{"formula": "H_i in a melt-quenched a-InGaZnO4 model, dT/dt = -270 K/ps during the quench", "case": "168-atom sample no. 4", "xc": "DFT-r2SCAN", "remark": "a learned potential made the glass; the activation energy is too high, to judge by measurements", "Em (long-range, from the deepest site), q = +1 [eV]": 1.38}
{"formula": "interstitial H in amorphous In-Ga oxide (In:Ga = 1:1)", "case": "180-atom sample no. 6", "xc": "DFT-HSE06", "remark": "a learned potential made the glass; the activation energy is too high, to judge by measurements", "Em (long-range, from the deepest site), q = +1 [eV]": 1.50}
{"formula": "vacant O site in amorphous In–Zn oxide (In:Zn = 2:1)", "case": "168-atom sample no. 2", "xc": "DD-PBE0", "remark": "a learned potential made the glass; not checked against measurements", "Em (long-range, from the deepest site), q = +2 [eV]": 1.11}
{"formula": "vacant O site in amorphous In–Ga oxide (In:Ga = 1:2)", "case": "mean over samples", "xc": "DFT-HSE06", "remark": "a learned potential made the glass; not checked against measurements", "Em (long-range, from the deepest site), q = +2 [eV]": 1.55}
{"formula": "oxygen vacancy in 3:1:1 amorphous In-Ga-Zn oxide (In:Ga:Zn cation ratio)", "case": "168-atom sample no. 2", "xc": "HSE06 (relaxed in HSE06)", "remark": "a learned potential made the glass; not checked against measurements", "Em (long-range, from the deepest site), q = +2 [eV]": 1.71}
{"formula": "H interstitial in 1:4:1 (In:Ga:Zn) amorphous In-Ga-Zn oxide", "case": "174-atom sample no. 8", "xc": "DD-PBE0", "remark": "a learned potential made the glass; the activation energy is too high, to judge by measurements", "Em (long-range, from the deepest site), q = +1 [eV]": 1.66}
{"formula": "H interstitial in 1:2:1 (In:Ga:Zn) amorphous In-Ga-Zn oxide", "case": "mean over samples", "xc": "DD-PBE0", "remark": "a learned potential made the glass; the activation energy is too high, to judge by measurements", "Em (long-range, from the deepest site), q = +1 [eV]": 1.39}
{"formula": "an O vacancy in amorphous In-Ga-Zn oxide (In:Ga:Zn = 3:1:2)", "case": "mean over samples", "xc": "DFT-HSE06", "remark": "a learned potential made the glass; not checked against measurements", "Em (long-range, from the deepest site), q = +2 [eV]": 1.46}
{"formula": "oxygen vacancy in 1:1:4 amorphous In-Ga-Zn oxide (In:Ga:Zn cation ratio)", "case": "156-atom sample no. 1", "xc": "HISS", "remark": "a learned potential made the glass; not checked against measurements", "Em (long-range, from the deepest site), q = +2 [eV]": 1.86}
{"formula": "interstitial H in amorphous In-Ga-Zn oxide (In:Ga:Zn = 2:1:2)", "case": "161-atom sample no. 1", "xc": "HSE06 (relaxed in HSE06)", "remark": "a learned potential made the glass; the activation energy is too high, to judge by measurements", "Em (long-range, from the deepest site), q = +1 [eV]": 1.23}
{"formula": "vacant O site in amorphous Ga–Zn oxide (Ga:Zn = 1:1)", "case": "162-atom sample no. 4", "xc": "HISS", "remark": "a learned potential made the glass; not checked against measurements; corrected for the glass's own relaxation", "Em (long-range, from the deepest site), q = +2 [eV]": 2.27}
{"formula": "interstitial H in amorphous Ga2O3", "case": "mean over samples", "xc": "DFT-HSE06", "remark": "a learned potential made the glass; the activation energy is too high, to judge by measurements", "Em (long-range, from the deepest site), q = +1 [eV]": 1.37}
{"formula": "H interstitial in 1:1:2 (In:Ga:Zn) amorphous In-Ga-Zn oxide", "case": "162-atom sample no. 8", "xc": "HISS", "remark": "a learned potential made the glass; the activation energy is too high, to judge by measurements", "Em (long-range, from the deepest site), q = +1 [eV]": 1.22}
{"formula": "H interstitial in 4:1:1 (In:Ga:Zn) amorphous In-Ga-Zn oxide", "case": "174-atom sample no. 2", "xc": "DD-PBE0", "remark": "a learned potential made the glass; the activation energy is too high, to judge by measurements", "Em (long-range, from the deepest site), q = +1 [eV]": 1.27}
{"formula": "an O vacancy in amorphous Ga-Zn oxide (Ga:Zn = 1:2)", "case": "156-atom sample no. 4", "xc": "DD-PBE0", "remark": "a learned potential made the glass; not checked against measurements; the highest saddle's energy is only estimated", "Em (long-range, from the deepest site), q = +2 [eV]": 1.91}
{"formula": "vacant O site in amorphous Ga–Zn oxide (Ga:Zn = 2:1)", "case": "168-atom sample no. 8", "xc": "HISS", "remark": "a learned potential made the glass; not checked against measurements; corrected for the glass's own relaxation", "Em (long-range, from the deepest site), q = +2 [eV]": 1.76}
{"formula": "oxygen vacancy in 1:3:2 amorphous In-Ga-Zn oxide (In:Ga:Zn cation ratio)", "case": "168-atom sample no. 4", "xc": "HISS", "remark": "a learned potential made the glass; not checked against measurements; corrected for the glass's own relaxation", "Em (long-range, from the deepest site), q = +2 [eV]": 1.99}
{"formula": "vacant O site in amorphous In–Ga oxide (In:Ga = 2:1)", "case": "180-atom sample no. 7", "xc": "HISS", "remark": "a learned potential made the glass; not checked against measurements; corrected for the glass's own relaxation", "Em (long-range, from the deepest site), q = +2 [eV]": 1.80}
{"formula": "oxygen vacancy in 10:1:1 amorphous In-Ga-Zn oxide (In:Ga:Zn cation ratio)", "case": "177-atom sample no. 3", "xc": "HISS", "remark": "a learned potential made the glass; not checked against measurements; the highest saddle's energy is only estimated; corrected for the glass's own relaxation", "Em (long-range, from the deepest site), q = +2 [eV]": 1.47}
{"formula": "interstitial H in amorphous In-Ga-Zn oxide (In:Ga:Zn = 2:1:1)", "case": "171-atom sample no. 1", "xc": "HSE06 (relaxed in HSE06)", "remark": "a learned potential made the glass; the activation energy is too high, to judge by measurements", "Em (long-range, from the deepest site), q = +1 [eV]": 1.21}
{"formula": "H interstitial in 2:1:3 (In:Ga:Zn) amorphous In-Ga-Zn oxide", "case": "162-atom sample no. 3", "xc": "DD-PBE0", "remark": "a learned potential made the glass; the activation energy is too high, to judge by measurements", "Em (long-range, from the deepest site), q = +1 [eV]": 1.32}
{"formula": "vacant O site in amorphous Ga–Zn oxide (Ga:Zn = 5:1)", "case": "174-atom sample no. 6", "xc": "HISS", "remark": "a learned potential made the glass; not checked against measurements", "Em (long-range, from the deepest site), q = +2 [eV]": 1.89}
{"formula": "oxygen vacancy in 5:1:6 amorphous In-Ga-Zn oxide (In:Ga:Zn cation ratio)", "case": "162-atom sample no. 3", "xc": "DFT-r2SCAN", "remark": "a learned potential made the glass; not checked against measurements; corrected for the glass's own relaxation", "Em (long-range, from the deepest site), q = +2 [eV]": 1.46}
{"formula": "interstitial H in amorphous In-Zn oxide (In:Zn = 5:1)", "case": "174-atom sample no. 4", "xc": "DFT-r2SCAN", "remark": "a learned potential made the glass; the activation energy is too high, to judge by measurements", "Em (long-range, from the deepest site), q = +1 [eV]": 1.39}